First-principles data

| compound | system | theory | remark | result |
|---|---|---|---|---|
| amorphous InGaZnO4 cooled from the melt at 270 K/ps | O atom (bonded to 1 In and 2 Ga; 3.91 Å from the defect) at an O vacancy holding two H (charge 0; as two H on metals; the missing O was bonded to 2 In, 1 Ga and 1 Zn; nearest metals Ga at 1.8 Å, In at 2.2 Å, In at 2.3 Å, Zn at 2.3 Å and In at 3.6 Å) | LAK on r2SCAN geometries | such values missed their lab check; a learned potential made the glass | ¹⁷O quadrupole coupling constant (C_Q) 5.82 MHz |
| amorphous In-Ga-Zn-O (In:Ga:Zn = 3:2:1) | O atom (bonded to 2 In, 1 Ga and 1 Zn; 3.90 Å from the defect) at an O vacancy (charge +2; the missing O was bonded to 3 In and 1 Ga; nearest metals In at 2.1 Å, In at 2.5 Å, In at 2.5 Å, Ga at 2.8 Å and Ga at 3.7 Å) | LAK on r2SCAN geometries | such values missed their lab check; a learned potential made the glass | ¹⁷O quadrupole coupling constant (C_Q) -2.69 MHz |
| amorphous In-Ga-Zn oxide (In:Ga:Zn = 1:1:2) | O atom (bonded to 3 In and 1 Zn at 1.96 to 2.30 Å), defect-free, quenched sample 5 | r²SCAN | such values missed their lab check; a learned potential made the glass | ¹⁷O quadrupole coupling constant (C_Q) -1.94 MHz; asymmetry parameter η of the electric field gradient tensor 0.70 |